Q: What does HSE06 on r2SCAN geometries give for an O atom (bonded to 1 In and 2 Ga; 3.55 Å from the defect) at interstitial H (charge -1; as a hydroxyl; nearest metals Ga at 2.6 Å, Zn at 2.6 Å, Zn at 2.8 Å, In at 2.9 Å and In at 3.1 Å) in amorphous InGaZnO4 (remark: such values missed their lab check; a learned potential made the glass; metals trap two of the electrons, and in HSE06 such forms are almost never as stable as charge +1)?
A: The ¹⁷O quadrupolar coupling constant C_Q is 6.22 MHz.